formula & symmetry & theory & formation enthalpy [eV atom⁻¹] \\
\hline
Cr3VO6 & R-3 & r2SCAN+U+rVV10 & -2.42 \\
YSi₈O & R-3m & DFT (r2SCAN) & -0.70 \\